DFT results

Within PBEsol, Ba2GeO6Ti in Fm-3m, no. 225 is found to have a Hill-averaged Poisson ratio of 0.233, an aggregate compressional wave velocity VP of 7.024 km s⁻¹, a transverse acoustic velocity vT in polycrystalline form of 4.142 km s⁻¹ and a ΘD (elastic) of 594.1 K.
Within PBEsol, Pb4S3Se2Zn in I4mm, no. 107 is found to have an average volume per atom of 25 Å3/atom.